First-principles data

When a Ga atom (bonded to 4 O; 3.68 Å from the defect) at an O vacancy holding one H (charge -1; as H on metal; the missing O was bonded to 2 In and 1 Zn; nearest metals In at 1.9 Å, In at 2.0 Å, In at 2.6 Å, Ga at 3.2 Å and Ga at 3.3 Å) in melt-quenched amorphous InGaZnO$_4$ (quench rate 270 K/ps) is calculated with r2SCAN (remark: not checked against measurements; a learned potential made the glass; metals trap two of the electrons, and in HSE06 such forms are almost never as stable as charge +1; includes a lasting rearrangement of the glass; without the cell's charged background, about 0.2 eV higher per unit of positive charge; with the core hole its sign may differ), the Ga 1s binding energy shift in the initial-state approximation, relative to the Ga mean in the pristine film is -0.16 eV and the initial-state Ga 1s core-level shift (CLS) from the same atom's binding energy in the pristine structure is -0.07 eV.